First-principles data

rev-vdW-DF2 with HSE06 band edges gives Sc_Nb in B-Nb2O5 [C2/c] (atoms exchanged with reservoirs of the pure elements) (remark: not checked against measurements) a formation energy with Fermi level in mid gap of 0.74 eV and a most stable charge with Fermi level in mid gap of -2 e.